We ran GGA-PBE on hcp Ag [P63/mmc] (-2.4% biaxial strain in the (0001) plane) and found that its strain perpendicular to the (0001) plane is 1.997 %. We ran HSE06@PBE on AlGaAs₂ [P3m1] and found that its calculated direct gap Eg,dir is 1.311 eV. We ran HSE on a sheet of WSeTe and found that its calculated band gap is 1.99 eV. We ran GGA-PBEsol on Ta₂O₅ [C2/m] (+0.8% uniaxial strain along [010]) and found that its longest O–X distance (X = first-shell neighbor) is 2.072 Å and its average strain perpendicular to the loading direction is -0.845 %.